K1 Rb1 Se1 Te1 [P3m1, trigonal]
functional: r²SCAN
hole eff. mass (directional harmonic avg.): 1.305 m_0

Br2 Cl3 Cs2 Hg2 I1 [Pm, monoclinic]
functional: PBEsol+D3(BJ)
remark: doubtful
hole eff. mass (directional harmonic avg.): 1.722 m_0

Al1 Cu2 In1 Se4 [I4̄2m, tetragonal]
functional: r²SCAN
hole eff. mass (directional harmonic avg.): 0.251 m_0

Ga2 S3 Se1 Zn1 [Cm, monoclinic]
functional: r²SCAN
remark: doubtful
hole eff. mass (directional harmonic avg.): 0.459 m_0

Bi2 O7 Sr2 [Imma, orthorhombic]
functional: r2SCAN+D4
remark: doubtful
hole eff. mass (directional harmonic avg.): 1.987 m_0

Al1 Be1 In1 Te4 [I4̄, tetragonal]
functional: mTASK
hole eff. mass (directional harmonic avg.): 0.328 m_0

As1 Ba2 Ca4 P2 Sb1 [I4mm, tetragonal]
functional: r2SCAN-L
hole eff. mass (directional harmonic avg.): 1.715 m_0
BaCa₂PSb–BaCa₂PAs mixing energy (P4mm endmembers as reference): 1.531 meV per atom

Br5 Ga1 Rb4 [I4, tetragonal]
functional: rev-vdW-DF2
hole eff. mass (directional harmonic avg.): 2.005 m_0

Hf4 S6 Se4 Ti1 [P3m1, trigonal]
functional: BEEF-vdW
remark: doubtful: the gap is so narrow that the bands may be inverted
hole eff. mass (directional harmonic avg.): 0.174 m_0

Hg1 O4 W1 [I4₁/a, tetragonal]
functional: r²SCAN
hole eff. mass (directional harmonic avg.): 2.207 m_0

Al2 O5 Sr1 Zn1 [C2, monoclinic]
functional: r²SCAN
hole eff. mass (directional harmonic avg.): 2.081 m_0

Ag2 B1 Ga1 S4 [I4̄, tetragonal]
functional: HSE06
hole eff. mass (directional harmonic avg.): 0.811 m_0

Cd3 Mg1 S3 Se1 [R3m, rhombohedral]
functional: WC
hole eff. mass (directional harmonic avg.): 0.371 m_0
highest Γ-point phonon frequency of the simulation cell: 333.9 cm⁻¹

Bi1 O10 Ta1 V2 [Amm2, orthorhombic]
functional: LDA+U
hole eff. mass (directional harmonic avg.): 1.836 m_0

As4 Ca1 P2 Sr5 [Amm2, orthorhombic]
functional: TM
remark: doubtful: the gap is so narrow that the bands may be inverted
hole eff. mass (directional harmonic avg.): 0.554 m_0

In3Al2P5 [R3m]
functional: r²SCAN
hole eff. mass (directional harmonic avg.): 0.280 m_0